Computed values

Within r2SCAN+rVV10, Sc₃C₂ [P3̄m1, #164] (external pressure of 5 GPa) is found to have a volume of 15.5 Å³ per atom.
Within PET-OMat-S (machine-learned potential), ZnGa₂SnN₄ [I4̄2m, #121] is found to have a C44 of 117.9 GPa, a Poisson's ratio (Hill) of 0.258, a longitudinal sound speed in the polycrystalline material of 6.476 km s⁻¹, a S-wave velocity of the polycrystalline material of 3.696 km s⁻¹ and a Debye temperature (elastic) of 522.7 K.
CuAg [Fd3̄m, #227] (keeping the PdAg lattice) was studied in DFT-r2SCAN, where its resistivity ρ at 300 K equals 8.0 μΩ-cm.
Within HSE06+D3(BJ), HfSn₂S₃Se₃ [R3, #146] (keeping the TiSn₂S₃Se₃ lattice) is found to have a calculated band gap of 1.10 eV.
Within DFT (LDA), Sn₃TeSe₅ [P3m1, #156] is found to have a density of states N(E) averaged over approximately E_F ± 0.2 eV of 0.166 states/eV per atom.
Cs₂Ag₂HfSe₃S [P1, #1] was studied in DFT-r2SCAN, where its softest optical mode frequency at q = 0 (negative if unstable) equals 28.08 1/cm, its mean clamped-ion dielectric constant equals 4.521 and its static refractive index n(0) averaged over directions equals 2.126.
HgZn₄Te₅ [R3m, #160] (-1.5% [11̄00] uniaxial strain) was studied in Stillinger-Weber (force field), where its softest optical mode frequency at q = 0 (negative if unstable) equals 27.16 1/cm.
BaHBrCl [Pm, #6] was studied in DFT-PBEsol, where its softest optical mode frequency at q = 0 (negative if unstable) equals 45.37 1/cm, its mean clamped-ion dielectric constant equals 3.325 and its static refractive index n(0) averaged over directions equals 1.823.
RbKMgH₄ [I4mm, #107] (external pressure of 15 GPa) was studied in DFT-r2SCAN, where its static dielectric constant ε_0 equals 5.7.
BaLaCoS4 [I4mm] was studied in DFT-r2SCAN, where its ΔH_f equals -1.69 eV per atom.
Within DFT-PBEsol, TaAl [P4/nmm] is found to have a volume of 17.0 Å³ per atom.
ZrPt₂In [Fm3̄m, #225] was studied in SevenNet-0 (machine-learned potential), where its volume equals 18.5 Å³ per atom.
Pd9InSb2 [P-3m1] (+6.75% shear strain between [0001] and [1-100]) was studied in DFT-HSE06, where its density of states N(E) averaged over approximately E_F ± 0.4 eV equals 0.263 states/eV per atom, its ΔE vs. the undeformed cell equals 10.37 meV/atom and its shear stress equals 2.837 GPa.
Within DFT-r2SCAN, Ge₉C [R3m, #160] (+0.8% [0001] uniaxial strain) is found to have a density of states N(E) averaged over approximately E_F ± 0.2 eV of 0.064 states/eV per atom, a ΔE vs. the undeformed cell of 0.708 meV/atom and a uniaxial stress (+ tensile, − compressive) of 1.373 GPa.
Within DFT-HSE06, Ga₂AlSb₃ [P3m1, #156] is found to have a ρ of 5.062 g/cc, a mean nearest-neighbour (NN) spacing of 2.660 angstrom, a lattice parameter a of 4.336 angstrom, a unit cell dimension c of 21.43 angstrom and a mean bond length between the Sb site and its 4 nearest neighbours of 2.663 angstrom.
Within r2SCAN+D3(BJ)-ATM, BeCdO₂ [I4̄2d, #122] is found to have a softest optical mode frequency at q = 0 (negative if unstable) of 124.1 1/cm, a mean clamped-ion dielectric constant of 4.241, a static refractive index n(0) averaged over directions of 2.059 and an optical birefringence (extraordinary minus ordinary) of -0.018.
NaSnH [Ama2, #40] was studied in DFT-r2SCAN, where its ΔH_f equals -0.13 eV per atom.
Within DFT (LDA), MgNb2Ni3 [P4/mmm] (+1.6% biaxial strain in the (001) plane) is found to have a density of states N(E) averaged over approximately E_F ± 0.2 eV of 0.793 states/eV per atom.
YZrSb [P4/nmm, #129] was studied in DFT-PBEsol, where its ΔH_f equals -0.90 eV per atom.
Experimentally, unstrained Ni0.8Fe0.2 (alloy, Fm-3m) has a saturation moment per atom of 1 μB. Within AM05, FeNi₄ [Immm, #71] (biaxial ε_∥ = -1.5%, (100) plane) is found to have a magnetic moment per atom of 1.01 Bohr magnetons per atom.
Hg₅SeTe₄ [Imm2, #44] was studied in vdW-DF-cx, where its ΔH_f equals -0.07 eV per atom.
Mg₂CdZnS₄ [P4̄2m, #111] was studied in r2SCAN+D3(BJ)-ATM, where its ΔH_f equals -1.31 eV per atom.
InAl₃P₄ [I4/mmm, #139] was studied in DFT-HSE06, where its density of states N(E) averaged over approximately E_F ± 0.2 eV equals 0.329 states/eV per atom.
MnFe₂S₄ [C2/m, #12] was studied in SevenNet-0 (machine-learned potential), where its compression modulus equals 245 GPa.